PBE predicts that ordered Cs0.25Na0.75F (Pm-3m, no. 221) has an energy of formation of -2.46 eV/atom.